Calculated properties

Compound & Symmetry & Case & Method & Result \\
\hline
As4S3Se3 & Cm & - & PBE+D3(BJ) & volume 21.7 Å^3/atom \\
Ni2GeSi & Pmn21 & (100) surface, 10.1 Å film & PBEsol & mean distance to the closest neighbouring atom 2.276 Å; slab thickness between the outermost nuclei 8.520 Å; closest atom–atom distance 2.222 Å \\